{"formula": "low-density non-crystalline InGaZnO4 (mass density 5.24 g/cm³)", "case": "O atom (bonded to 2 In, 1 Ga and 1 Zn; 3.88 Å from the defect) at interstitial H (charge -1; as H on metal; nearest metals Zn at 1.6 Å, Zn at 1.7 Å, Ga at 2.7 Å, Zn at 3.1 Å and In at 3.1 Å)", "xc": "r2SCAN", "remark": "not checked against measurements; a learned potential made the glass; usually not the lowest form at this charge; without the cell's charged background, about 0.2 eV higher per unit of positive charge; with the core hole its sign may differ", "initial-state O 1s binding-energy shift (relative to its element's mean in the defect-free film) [eV]": 0.07, "initial-state O 1s binding-energy shift (relative to the same atom without the defect) [eV]": -0.02}